We ran r2SCAN on Al1 Cu1 Mo1 (space group P4/nmm) and found that its resistivity times mean free path, ρλ (along c) is 47.15 10⁻¹⁶ Ω m².
We ran PBEsol on Ta3 V2 (space group R-3m) (same cell size and shape as V2Mo3) and found that its resistivity times mean free path, ρλ (along c) is 4.962 10⁻¹⁶ Ω m².
We ran r2SCAN on ZrNbMo2Ge2 (space group P4mm) and found that its resistivity times mean free path, ρλ (along c) is 19.35 10⁻¹⁶ Ω m².
When Al2 Ir3 Ta1 (space group P4/mmm) is calculated with r2SCAN, the resistivity times mean free path, ρλ (along c) is 13.69 10⁻¹⁶ Ω m².